Calculated properties

non-crystalline InGaZnO4 formed by cooling at 3 kelvin per picosecond, O atom (bonded to 1 Ga and 2 Zn; 3.42 Å from the defect) at interstitial H (charge +1; as a hydroxyl; nearest metals Zn at 2.3 Å, Ga at 2.4 Å, In at 2.5 Å, In at 2.8 Å and Zn at 3.0 Å) by DFT (r2SCAN) (remark: not checked against measurements; a learned potential made the glass; includes a lasting rearrangement of the glass; without the cell's charged background, about 0.2 eV higher per unit of positive charge; with the core hole its sign may differ) -> initial-state ΔBE(O 1s) vs. the O mean in the defect-free film -0.45 eV, O 1s BE shift (initial state only, same atom, defective minus pristine) 0.08 eV